Ge3PbSSeTe2 in Cm, No. 8 | HSE06 hybrid DFT | calculated electronic band gap 0.7 eV
C2NiSc(100) slab in P4/nmm, No. 129, 8.3 Å thin film | HSE06 hybrid DFT | calculated electronic band gap 0.0 eV